DFT results

At the GLLB-SC level, MgZnSe2 [P-4m2] (at 1 GPa) shows a computed band gap of 3.38 eV.
At the PBEsol+D3(BJ) level, Ag<sub>2</sub>Ga<sub>2</sub>STe<sub>3</sub> [P3m1] (remark: doubtful: it includes the strain energy of another functional's geometry) shows a formation energy of 0.07 eV/atom.
At the DFT-r2SCAN level, VW<sub>2</sub>MoSi<sub>8</sub> [Cmmm] shows an electron-phonon coupling constant λ of 0.196 and an electrons' mean free path at 300 K of 11.32 nm.
According to DFT-r2SCAN, Mg3N2 [R-3c] (+1% uniaxial strain along [0001]) has an energy relative to the unstrained cell of 0.666 meV/atom and a uniaxial stress, positive in tension of 1.900 GPa.
At the DFT-PBEsol level, TiZr<sub>5</sub>C<sub>3</sub> [R3] shows a formation energy of -0.63 eV/atom.
At the DFT-PBEsol level, calcium metaniobate (CaNb<sub>2</sub>O<sub>6</sub>) [C2/m] shows an electron effective mass of 1.17 m_e.
At the DFT-HSE06 level, Zn4SSeTe2 [R3m, no. 160] shows a computed smallest direct gap of 1.398 eV.
At the DFT-HSE06 level, LiAgGa<sub>2</sub>Te<sub>4</sub> [I-4] (uniaxial strain ε = +1.2% along [110]) (remark: without LO-TO splitting) shows a highest zone-center phonon of 307 cm-1.